Simulation summary

When the oxidative addition IrCl₃(g) + N₂H₄(g) → Ir(NH₂)₂Cl₃(g) is calculated with ωB97X-D3(BJ), the Hirshfeld charge on the Ir in the product is 0.44 e.